Task: estimate the r²SCAN result for the scandium–sulfur complex (Sc(Ga)–S(N)) in gallium mononitride (net charge +1 e) (remark: such values missed their lab check).
Answer: initial-state contribution to the N 1s XPS binding-energy shift from the pristine crystal, averaged over 3 atoms 2.4 Å from the defect centre -0.18 eV, initial-state contribution to the N 1s XPS binding-energy shift from the pristine crystal, averaged over 4 atoms 3.5 Å from the defect centre 0.41 eV and defect-induced change in the 1s binding energy of one nitrogen atom 3.7 Å from the center of the defect (initial-state model, relative to the perfect crystal) 0.84 eV